Relaxed structures from a DFT study of the reaction Co(CO)4* → Co(CO)3* + CO* on Co/Si-terminated CoSi(100) precovered with 6.8 Cl per nm²

They can include metastable forms and reference structures, such as a clean host or a free molecule. Learned potentials proposed many of the starting structures, and made any amorphous part.

A slab (Cl8Co48Si48), relaxed in rev-vdW-DF2 with the first 48 atoms held:
104
Lattice="12.4992 0 0 -3.1248 9.3744 0 0 0 25" pbc="T T F"
Co 0 2.219 6
Co 6.25 2.219 6
Co 3.125 5.344 6
Co 9.374 5.344 6
Co 0 8.469 6
Co 6.25 8.469 6
Si 0.983 0 6.055
Si 7.232 0 6.055
Si 4.107 3.125 6.055
Si 10.357 3.125 6.055
Si 0.983 6.25 6.055
Si 7.232 6.25 6.055
Si 4.687 0.58 6.874
Si 10.937 0.58 6.874
Co 2.468 1.562 6.929
Co 8.718 1.562 6.929
Si 1.562 3.704 6.874
Si 7.812 3.704 6.874
Co -0.657 4.687 6.929
Co 5.593 4.687 6.929
Si -1.562 6.829 6.874
Si 4.687 6.829 6.874
Co 2.468 7.812 6.929
Co 8.718 7.812 6.929
Co 4.687 2.468 8.21
Co 10.937 2.468 8.21
Co 1.562 5.593 8.21
Co 7.812 5.593 8.21
Co -1.562 8.718 8.21
Co 4.687 8.718 8.21
Si 0.58 1.562 8.264
Si 6.829 1.562 8.264
Si 3.704 4.687 8.264
Si 9.954 4.687 8.264
Si 0.58 7.812 8.264
Si 6.829 7.812 8.264
Co 5.344 0 9.139
Co 11.594 0 9.139
Si 3.125 0.983 9.084
Si 9.374 0.983 9.084
Co 2.219 3.125 9.139
Co 8.469 3.125 9.139
Si 0 4.107 9.084
Si 6.25 4.107 9.084
Co -0.906 6.25 9.139
Co 5.344 6.25 9.139
Si 3.125 7.232 9.084
Si 9.374 7.232 9.084
Co 0.019 2.207 10.406
Co 6.269 2.235 10.406
Co 3.143 5.351 10.415
Co 9.354 5.353 10.428
Co 0.018 8.463 10.405
Co 6.266 8.459 10.427
Si 4.112 3.138 10.473
Si 10.359 3.113 10.46
Si 7.218 6.234 10.549
Si 0.992 6.255 10.484
Si -2.133 9.343 10.485
Si 4.112 9.353 10.482
Si 4.699 0.539 11.299
Si 10.965 0.547 11.311
Co 2.479 1.513 11.315
Co 8.742 1.518 11.302
Si 1.579 3.656 11.294
Si 7.821 3.702 11.323
Co -0.661 4.644 11.303
Si -1.535 6.804 11.32
Co 2.496 7.794 11.324
Co 5.613 4.673 11.368
Si 4.639 6.819 11.378
Co 8.752 7.773 11.393
Co 4.685 2.457 12.529
Co 10.981 2.482 12.54
Co 1.551 5.523 12.53
Co -1.467 8.736 12.597
Co 4.816 8.809 12.626
Si 0.577 1.528 12.744
Si 6.803 1.603 12.711
Si 9.959 4.644 12.714
Si 3.682 4.657 12.788
Co 7.78 5.557 12.775
Si 0.653 7.728 12.831
Si 6.851 7.798 12.752
Co 2.202 3.026 13.429
Co 8.482 3.025 13.386
Co -0.91 6.156 13.433
Si 3.224 0.9 13.527
Si 9.536 0.942 13.546
Si 0.111 3.998 13.541
Co 5.269 6.216 13.469
Co 2.207 9.338 13.456
Co 8.507 9.291 13.513
Si 9.568 7.231 13.613
Si 6.256 3.952 13.657
Si 3.712 7.939 14.268
Cl 8.313 6.143 15.083
Cl 2.555 1.807 15.429
Cl 8.842 1.87 15.416
Cl -0.649 4.886 15.431
Cl 4.256 6.39 15.619
Cl 11.842 0.135 15.66
Cl 5.877 3.607 15.715
Cl 2.738 9.277 15.745
